First-principles data

compound, system, functional, remark, SAM formation energy per molecule vs the unfunctionalized surface and gas-phase precursor (negative if exothermic) [eV]
(2×1)-reconstructed Si(100) surface with each dimer atom capped by a single H, "ordered monolayer of the alkene C10H20 (Si-H* + R-CH=CH2 → Si-CH2CH2R*, R = octyl), surface density 3.38 molecules per nm², 2 in each cell", optB88-vdW on rev-vdW-DF2 geometries, not checked against measurements, -2.32